MoSi2 (space group I4/mmm) (C11b structure, in uniaxial strain normal to (110), lateral lattice held) was studied in r²SCAN (remark: past the first instability in r2SCAN), where its in-plane normal stress along [001] at maximum stress (tension positive) equals 7.81 GPa, its tension-positive in-plane direct stress at right angles to [001] at the highest stress reached equals 8.29 GPa, its shortest Mo–Si bond length at peak stress among bonds present in the unstrained crystal equals 2.6 Å, its length of the longest original Mo–Si bond at the stress maximum equals 3.03 Å, its shortest Si–Si bond length at peak stress among bonds present in the unstrained crystal equals 2.57 Å and its maximum Si-Si distance at maximum stress among pairs that are neighbors at zero strain equals 3.05 Å.

The reaction iPrOH → OiPr* + H* (by O-H scission; iPrOH = isopropanol) on clean (0001) facet of Ru (1.01 nm² cell) was studied in rev-vdW-DF2//r²SCAN+rVV10 (remark: not checked against measurements), where its reaction energy from the separated reactants to the adsorbed products equals -1.66 eV.

decomposition of adsorbed MoO(CH3) to adsorbed MoO and adsorbed CH3 on the Mo(110) surface was studied in optB88-vdW//rev-vdW-DF2 (remark: this method puts whole depositions too far uphill), where its surface reaction energy ΔE, each adsorbate in its own cell equals 0.09 eV.

Al_i in amorphous TeO2 (charge +1, mean over cells' lowest sites) was studied in r²SCAN (remark: a learned potential made the glass), where its net Bader charge of Al equals 2.58 e and its net magnetic moment (spin) equals 0 μB.

Within GGA-PBEsol, wurtzite BeO alloyed with Mg at 8.33% of the cation sites (stress-free, one quasi-random Be44Mg4O48 cell, single domain) (remark: not checked against measurements) is found to have a second-order elastic constant C11 of 387 GPa, a second-order elastic constant C12 of 128 GPa, a second-order elastic constant C13 of 104 GPa, a second-order elastic constant C33 of 395 GPa and a second-order elastic constant C44 of 123 GPa.

Within r²SCAN+rVV10, atomic F adsorbed on chlorinated monoclinic HfO2(-111), with 2.3 terminal Cl and 6.9 bridging Cl per nm² (coverage 0.76 per nm²) (remark: not checked against measurements) is found to have an adsorption energy (negative if bound) of -3.25 eV and an adsorption energy referenced to half a gas-phase F2 molecule of -2.39 eV.

The reaction SiHCl(g) + H* → SiH2Cl* (insertion in a surface bond) at a surface Ge atom next to Si on H-passivated Si(001)-(2×1) (2.36 nm² cell) was studied in rev-vdW-DF2//r²SCAN+rVV10 (remark: not checked against measurements; a lower path may exist), where its E_a (relative to the adsorbed state) equals 0.32 eV, its relative energy of the transition state (zero = separated reactants) equals -0.56 eV and its barrier for the reverse reaction equals 1.83 eV.

Within ωB97M-V//r²SCAN+rVV10, the reaction Al* + 3 F* + 3 Ga(NMe2)3(g) → Al vacancy + Al(NMe2)3(g) + 3 GaF(NMe2)2(g) at a top Al atom (originally bonded to 3 F and 3 O) on surface-fluorinated α-Al2O3(0001), 10.2 F nm⁻² (in a rebuilt form of the surface, 1.37 nm² cell) (remark: r2SCAN+rVV10 missed its lab check on which materials etch; the starting site has a lower form; the surface has many rebuilt forms, and lower ones may exist) is found to have a ΔE_overall per atom removed of 5.57 eV.

The reaction MoCp2H2 → MoH(C5H5)2* + H* (MoCp2H2 = bis(cyclopentadienyl)dihydridomolybdenum) on hydroxylated monoclinic ZrO2(-111), with 4.5 bridging OH per nm² (1.33 nm² cell, gas at 10 Pa) was studied in transition-state theory on r²SCAN+rVV10 (remark: this method missed its lab check on sticking probabilities; includes a rearrangement of the surface; the product can fall back, so it assumes a further step that takes 1 s; with estimated vibrations), where its log10 of the net rate per site in s⁻¹ at 150 °C, ignoring competing reactions equals -17.4, its log10 of the net rate per site in s⁻¹ at 250 °C, ignoring competing reactions equals -14.2, its log10 of the net rate per site in s⁻¹ at 350 °C, ignoring competing reactions equals -12.9 and its log10 of the net rate per site in s⁻¹ at 450 °C, ignoring competing reactions equals -13.0.

gaseous WCpH2 (name: (cyclopentadienyl)dihydridotungsten) was studied in binary-encounter-Bethe (BEB) theory on Hartree-Fock orbitals with an ωB97M-V threshold (remark: not checked against measurements; Hartree-Fock's electronic state may differ from DFT's; a ground state's spin is unsure), where its 8 eV total electron ionisation (EI) cross-section equals 0.0727 Å², its 10 eV total electron ionisation (EI) cross-section equals 0.400 Å², its 12 eV total electron ionisation (EI) cross-section equals 1.49 Å², its 15 eV total electron ionisation (EI) cross-section equals 3.57 Å², its 20 eV total electron ionisation (EI) cross-section equals 7.08 Å² and its 30 eV total electron ionisation (EI) cross-section equals 12.0 Å².

An O atom (bonded to 2 Al at 1.78 to 1.81 Å and 1 Zn at 2.20 Å; 4.1 Å from the defect's centre; 0.6 Å into the amorphous Al2O3 from the interface) at an O vacancy with 2 N in place of 2 O beside it (charge +3; spin moment 1 μB; 1.3 Å into the amorphous Al2O3 from the interface) in a stack of amorphous Al2O3 on amorphous InGaZn4O7 was studied in HSE (remark: one small model of the interface; includes a wider rearrangement of the stack; atoms move off their sites), where its oxygen partial atomic charge (IAO scheme, ground state) equals -1.04 e.

atomic H adsorbed on Si-terminated C54-TiSi2(111) precovered with 15.4 Si per nm² (1.82 nm² cell) was studied in r²SCAN+rVV10//rev-vdW-DF2 (remark: the same calculation in rev-vdW-DF2 missed its lab check on clean surfaces; the surface itself rearranges; the layer rearranges into a lower form than its reference; the layer is metastable), where its E_f [reference species: H2(g)] equals -0.52 eV.